Computed values

## Na2CdGe2Se6 (space group Cc)
r²SCAN+rVV10 results
average QTAIM charge of Na: 0.87 e
average QTAIM charge of Cd: 0.79 e
average QTAIM charge of Ge: 1.04 e
average QTAIM charge of Se: -0.77 e

## Ni5 Rh4 Ru1 (space group No. 12)
r²SCAN results
average QTAIM charge of Ni: 0.15 e
average QTAIM charge of Ru: 0.12 e
average QTAIM charge of Rh: -0.22 e